We ran DFT-r2SCAN on As5Ga6Sb (No. 6) and found that its lattice parameter a is 7.036 Å, its cell length b is 4.067 Å and its lattice constant c is 9.948 Å.

We ran DFT-r2SCAN on NiP2 (Pnnm) and found that its lattice parameter a is 4.360 Å, its cell length b is 5.450 Å and its lattice constant c is 3.464 Å.